* FeMn (P-6m2, hexagonal): r2SCAN meta-GGA lattice constant a 2.447 Å, c lattice constant 3.897 Å
* CdSiP$_{2}$ (I-42d, tetragonal), Pt incorporated on the Cd sublattice (Pt$_{\mathrm{Cd}}$), 1-in-10 replacement: r2SCAN meta-GGA substitution energy 0.4 eV
* SnCuCa (P4/nmm, tetragonal), (100)-oriented surface, 6.7-Å-thick slab: HSE06 hybrid DFT (remark: doubtful: it includes the strain energy of another functional's geometry) surface formation energy 0.9 J m-2
* Sn$_{3}$InAu$_{2}$ (P-6m2, hexagonal), Al incorporated on the Sn sublattice (Al$_{\mathrm{Sn}}$) (site 4 of 4), 1-in-18 replacement: r2SCAN meta-GGA (remark: doubtful) density of states N(E) averaged over approximately E$_{F}$ ± 0.4 eV 0.437 states/eV per atom
* In$_{2}$Sc$_{3}$Te$_{6}$ (C2/m, monoclinic): HSE06 hybrid DFT calculated band gap E$_{g}$ 0.0 eV
* BiY$_{2}$Te (R-3m, rhombohedral), Se incorporated on the Te sublattice (Se$_{\mathrm{Te}}$), 1-in-7 replacement: r²SCAN+rVV10 density of states N(E) averaged over approximately E$_{F}$ ± 0.4 eV 0.405 states/eV per atom
* SnIn$_{3}$Cu$_{8}$ (Cm, monoclinic): SG4 density of states N(E) averaged over approximately E$_{F}$ ± 0.4 eV 0.224 states/eV per atom
* alpha-ReCsO$_{4}$ (I4$_{1}$/amd, tetragonal), (001)-oriented surface, 7.3-Å-thick slab: DFT-LDA ionization energy 7.4 eV
* Ni$_{4}$Pt$_{3}$Fe (Immm, orthorhombic): r2SCAN meta-GGA calculated band gap E$_{g}$ 0.0 eV
* PtAu2Sn3 (R-3c), Ge substituting for Sn, 1 in 12: r2SCAN meta-GGA substitution energy 0.6 eV
* Heusler PbPd$_{2}$Sc, neutral Sc monovacancy (V$_{\mathrm{Sc}}$), 32-atom supercell, elemental reference states: rMS-RPBEl (remark: doubtful: it includes the strain energy of another functional's geometry) defect formation enthalpy ΔH$_{f}$ 2.9 eV
* Pt$_{3}$Rh (P4/mmm, tetragonal), (110)-oriented surface, 7.8-Å-thick slab: TASK work function Φ 5.3 eV